PBEsol (partly with r²SCAN force constants) + T-matrix predicts that Ga on C's site in 3C-SiC (F-43m) (charge +2, 3 unpaired electrons) (remark: not checked against measurements; the defect's scattering is probably a little low; a charged defect's resonance can depend on the cell's size; leaves out scattering by the defect's spin or reorientation; from a small supercell, whose images affect the defect strongly) has a lowest resonant phonon-scattering frequency, sharp or broad, from the scattering phase shifts of 3.9 THz.